First-principles data

- Ag₃NiCl₈ (No. 147): r²SCAN+U largest atomic moment 1.69 μB, magnetisation 0.00 T, lead of parallel spins over the best other order -1 meV per magnetic atom